- MnPt$_7$Ge$_2$Bi$_2$ (I4/mmm): r2SCAN meta-GGA N(E) within ~0.4 eV of E$_F$ 0.501 states/eV per atom, spin polarization P close to the Fermi level 2.63 %, maximum site-projected spin moment 4.126 Bohr magnetons
- CsCuZnSe$_2$ (Cmme), S on the Se site (S$_{\mathrm{Se}}$), 25% S substitution: evGW@r2SCAN calculated max. energy gap near E$_F$ 3.553 eV, calculated HOMO-LUMO gap 3.553 eV
- (100) BeZn$_2$SSe$_2$ surface (Imm2), 7.6 Å thick film: sX-LDA ionization potential (IP) 6.5 eV
- VPtSe3Te (No. 6): HSE03 calculated bandgap energy 0.0 eV